Computed values

* Cd4MgZnSe5Te (Cm), -3% biaxial strain in the (001) plane: N12 strain-induced change in total energy 11.69 meV/atom, direction-averaged in-plane stress σ$_{ip}$ (positive for tension) -2.114 GPa